| Compound | Space group | Case | Method | Remark | Formation energy [eV] |
|---|---|---|---|---|---|
| ordered Ga0.5Al3.5N3P | P1 | neutral Al self-interstitial (Al_i), pure-element reservoirs, 32-atom supercell | PBEsol | doubtful: it includes the strain energy of another functional's geometry | 2.50 |
| CdZrN2 | R-3m | neutral Cu interstitial, 28-atom cell, from the pure elements | PBE | doubtful: it includes the strain energy of another functional's geometry | 3.94 |
| ZrWCS | P-6m2 | neutral vacant S site (VS) (next to 6 W), pure-element reservoirs, 32-atom supercell | PBEsol | - | 1.32 |
| scheelite-type calcium selenate | - | neutral vacant O site (VO), pure-element reservoirs, 24-atom supercell | MACE-MPA-0 (machine-learned potential) | - | 0.99 |
| CdI2-type tin diselenide | - | neutral F at an interstitial site (F_i), 27-atom supercell, Sn-rich conditions | PBE+D3(BJ) | - | -1.52 |
| GeSi3C3Sn | P3m1 | neutral vacant C site (VC) (next to 1 Si), pure-element reservoirs, 32-atom supercell | vdW-DF | doubtful: it includes the strain energy of another functional's geometry | -1.45 |
| Cd5ZnS2Se4 | P3m1 | neutral Se on the S site (SeS) (site 2 of 2), pure-element reservoirs, 36-atom supercell | SevenNet-l3i5 (machine-learned potential) | - | 0.04 |
| CdI2-type nickel ditelluride | - | neutral Ni on the Te site (NiTe), 27-atom supercell, Ni-rich conditions | PW91 | doubtful: it includes the strain energy of another functional's geometry | 2.39 |
| ordered W0.75Mo0.25SeTe | Cm | neutral vacant W site (VW) (next to 5 Se and 1 Te), pure-element reservoirs, 24-atom supercell | PET-OMat-S+D3(BJ) (machine-learned potential) | - | 3.88 |
| ordered In0.5Ga0.5Te | P-6m2 | neutral vacant Te site (VTe) (next to 3 Ga), pure-element reservoirs, 32-atom supercell | PBE+D4 | doubtful: it includes the strain energy of another functional's geometry | 2.16 |
| zinc silicon nitride (ZnSiN2) | P3m1 | neutral vacant N site (VN) (next to 3 Si and 1 Zn), pure-element reservoirs, 36-atom supercell | PET-OMat-S+D3(BJ) (machine-learned potential) | - | 4.58 |
| HfZrN2 | P-6m2 | neutral Zr vacancy, 36-atom cell, from the pure elements | PBEsol | doubtful: it includes the strain energy of another functional's geometry | 4.61 |